| Crystal | Case | Functional | Remark | Result |
|---|---|---|---|---|
| corundum (aluminum(III) oxide) | defect pair of aluminum-site gallium and oxygen-site nitrogen (GaAl–NO), charge +2, spin 1/2, about C1 symmetry, nucleus: O with 3 Al at 1.87 to 2.06 Å and 1 Ga at 2.01 Å, 2.54 Å from the atom with the most spin | DD-PBE0 on HSE06 geometries | - | isotropic ¹⁷O hyperfine constant A_iso -7.75 MHz; ¹⁷O anisotropic hfi parameter (A∥ − a)/2 -8.29 MHz; ¹⁷O quadrupolar coupling constant C_Q 2.29 MHz; Voronoi spin population of the atom 0.047 electrons |
| m-hafnium(IV) oxide | defect pair of hafnium-site scandium and hafnium-site yttrium (ScHf–YHf), charge -1, spin 1/2, about C1 symmetry, nucleus: O with 3 Hf at 2.04 to 2.18 Å, 2.7 Å from the atom with the most spin | r2SCAN on HSE06 geometries | this charge is never the stable one; in a test radical the isotropic part was over 25% off the all-electron value | isotropic ¹⁷O hyperfine constant A_iso -12.8 MHz; ¹⁷O anisotropic hfi parameter (A∥ − a)/2 -11.0 MHz |
| baddeleyite (zirconium(IV) oxide) | zirconium-site silver (AgZr), charge +2, spin 1/2, about C1 symmetry, nucleus: O with 3 Zr at 2.17 to 2.24 Å, with the most spin | r2SCAN on HSE06 geometries | a lower, rearranged state exists; in a test radical the isotropic part was over 25% off the all-electron value | isotropic ¹⁷O hyperfine constant A_iso -88.2 MHz; ¹⁷O anisotropic hfi parameter (A∥ − a)/2 -109 MHz |